Simulation summary

| Crystal | Case | Method | Remark | Net spin moment (charge state -1) [μB] | Length of the H atom's shortest bond, to Si (charge state -1) [Å] | Intrinsic atomic orbital (IAO) charge of the H atom (charge state -1) [e] |
|---|---|---|---|---|---|---|
| H_i near the SiO2/4H-SiC(0001) and (000-1) interfaces (structure model 3) | 5.0 Å past interface 1 into amorphous SiO2 on the 4H-SiC(0001) Si face, bonds to 1 O when charged +1, to 1 Si when charged -1 | DFT-HSE06 | one site in one model | 0.00 | 1.483 | -0.21 |